Formula & Symmetry & Method & Remark & Volume [Å³/atom] \\
\hline
ordered CuGaSe$_{0.5}$S$_{0.5}$Te & C2 & MACE-MPA-0+D3(BJ) (machine-learned potential) & - & 23.4 \\
LiYPdGe & F$\bar{4}$3m, #216 & SCAN & - & 16.9 \\
AgPtCu$_4$ & F$\bar{4}$3m, #216 & r²SCAN & - & 13.0 \\
Au$_3$Co$_2$NiO$_6$ & C2/m, #12 & HSE06 & not the ground state & 11.1 \\